Computed values

Formula; Functional; Remark; E_form [eV atom⁻¹]
a-SiO2-MgO (molar ratio 68:32); r²SCAN; a learned potential made the glass; -2.908
a-SiO2-Al2O3-TiO2 (molar ratio 70.4:23.5:6.2); r²SCAN; a learned potential made the glass; -2.977
a-S68Sb17Ga15; r²SCAN+D3; a learned potential made the glass; -0.311
a-Si0.39Ta0.38Al0.17Y0.06O1.59N0.33; r²SCAN; a learned potential made the glass; -2.642